Computed values

As measured, Ca3O7Ti2 (Cmc21) has a density of 3.75 g/cm³ (annealed at 1200 C). Within r2SCAN, Ruddlesden-Popper Ca₃O₇Ti₂ is found to have a ρ of 3.81 g/cc, an energy above the lowest-energy combination of other phases of 11 meV atom⁻¹ and an E_coh per atom of 6.36 eV per atom.
NaVO2(OH)2 [P212121] was studied in DD-r2SCANH, where its computed band gap equals 7.36 eV.